First-principles data

Calculations on tungsten diffusion along the [-111]-tilt Σ13 (431) symmetric grain boundary in bcc Mo with r2SCAN (remark: this method missed its lab check) yield an E_seg relative to the most stable bulk Mo site (negative = bound) of 0.01 eV.